DFT results

Ta(CH3)3(ads) on Al3Ta(110) with Al termination / RPBE//rev-vdW-DF2 (remark: the same calculation in rev-vdW-DF2 missed its lab check) / formation energy w.r.t. Ta(s) + CH4(g) + H2(g) 3.01 eV
the gas-phase dissociative ionization e⁻ + CoEt(CO)3 → CoEt(CO)2⁺ + CO + 2 e⁻ / ωB97M-V//ωB97X-D3(BJ) (remark: not checked against measurements; far from the other functionals; the double hybrid and the other functionals disagree) / minimum energy thermochemically required for the reaction at 0 K 7.55 eV